DFT results

Q: What does r2SCAN+U give for orthorhombic NaMnO2 (evaluated at temperature T = 600 K)?
A: The median mean free path (MFP) of heat-conducting phonons is 5.3 nm, the v_median of heat-carrying phonons is 3.7 km s⁻¹ and the median relaxation time of heat-carrying phonons is 1.3 ps.

Q: What does r2SCAN+rVV10 give for tetragonal silver hafnium telluride (Ag4HfTe4) (I-42m, no. 121) (evaluated at temperature T = 300 K)?
A: The median mean free path (MFP) of heat-conducting phonons is 52 nm, the v_median of heat-carrying phonons is 1.3 km s⁻¹ and the median relaxation time of heat-carrying phonons is 40 ps.

Task: estimate the r2SCAN result for cubic CrSbTe (P213, no. 198) (evaluated at temperature T = 300 K).
Answer: median mean free path (MFP) of heat-conducting phonons 120 nm, v_median of heat-carrying phonons 2.0 km s⁻¹ and median relaxation time of heat-carrying phonons 66 ps

Q: What does r2SCAN+rVV10 give for AlPoBr (P21/c) (at 600 K)?
A: The median mean free path (MFP) of heat-conducting phonons is 7.0 nm, the v_median of heat-carrying phonons is 1.3 km s⁻¹ and the median relaxation time of heat-carrying phonons is 4.9 ps.

Q: What does r2SCAN give for monoclinic strontium vanadium nitride (Sr2VN3) (C2/c, no. 15) (evaluated at temperature T = 600 K)?
A: The median mean free path (MFP) of heat-conducting phonons is 1.1 nm, the v_median of heat-carrying phonons is 2.5 km s⁻¹ and the median relaxation time of heat-carrying phonons is 0.72 ps.

Q: What does r2SCAN give for cubic cerium ruthenium phosphide (CeRu4P12) (Im-3, no. 204) (evaluated at temperature T = 600 K)?
A: The median mean free path (MFP) of heat-conducting phonons is 26 nm, the v_median of heat-carrying phonons is 3.3 km s⁻¹ and the median relaxation time of heat-carrying phonons is 6.8 ps.

Task: estimate the r2SCAN+U result for Ca2AlVO5 (Cm) (at 300 K).
Answer: median mean free path (MFP) of heat-conducting phonons 14 nm, v_median of heat-carrying phonons 3.9 km s⁻¹ and median relaxation time of heat-carrying phonons 3.9 ps

Task: estimate the r2SCAN+rVV10 result for Ba2NiZrS5 (Cmc21) (at 600 K).
Answer: median mean free path (MFP) of heat-conducting phonons 8.4 nm, v_median of heat-carrying phonons 2.0 km s⁻¹ and median relaxation time of heat-carrying phonons 3.9 ps

Q: What does r2SCAN+U give for tetragonal manganese iron fluoride (Mn2FeF6) (P42/mnm, no. 136) (evaluated at temperature T = 300 K)?
A: The median mean free path (MFP) of heat-conducting phonons is 14 nm, the v_median of heat-carrying phonons is 2.7 km s⁻¹ and the median relaxation time of heat-carrying phonons is 3.9 ps.

Task: estimate the r2SCAN result for trigonal CuRhAsO6 (P-31c, no. 163) (evaluated at temperature T = 600 K).
Answer: median mean free path (MFP) of heat-conducting phonons 7.8 nm, v_median of heat-carrying phonons 3.6 km s⁻¹ and median relaxation time of heat-carrying phonons 2.0 ps

Task: estimate the r2SCAN result for columbite-type ZnV2O6 (evaluated at temperature T = 600 K).
Answer: median mean free path (MFP) of heat-conducting phonons 5.2 nm, v_median of heat-carrying phonons 3.3 km s⁻¹ and median relaxation time of heat-carrying phonons 1.4 ps

Q: What does r2SCAN give for wadeite-type Rb2TiSi3O9 (evaluated at temperature T = 600 K)?
A: The median mean free path (MFP) of heat-conducting phonons is 2.0 nm, the v_median of heat-carrying phonons is 2.7 km s⁻¹ and the median relaxation time of heat-carrying phonons is 1.5 ps.

Q: What does r2SCAN give for orthorhombic YBO3 (Cmcm, no. 63) (evaluated at temperature T = 600 K)?
A: The median mean free path (MFP) of heat-conducting phonons is 24 nm, the v_median of heat-carrying phonons is 4.2 km s⁻¹ and the median relaxation time of heat-carrying phonons is 5.1 ps.

Q: What does r2SCAN give for Na2BSO4F3 (P-1) (at 300 K)?
A: The median mean free path (MFP) of heat-conducting phonons is 5.0 nm, the v_median of heat-carrying phonons is 2.3 km s⁻¹ and the median relaxation time of heat-carrying phonons is 2.0 ps.

Task: estimate the r2SCAN+rVV10 result for monoclinic NaC6O2Br4 (P21/c, no. 14) (evaluated at temperature T = 300 K).
Answer: median mean free path (MFP) of heat-conducting phonons 5.2 nm, v_median of heat-carrying phonons 1.4 km s⁻¹ and median relaxation time of heat-carrying phonons 4.0 ps

Task: estimate the r2SCAN result for tetragonal Be2GeSiN4 (I-4, no. 82) (evaluated at temperature T = 300 K).
Answer: median mean free path (MFP) of heat-conducting phonons 240 nm, v_median of heat-carrying phonons 5.4 km s⁻¹ and median relaxation time of heat-carrying phonons 42 ps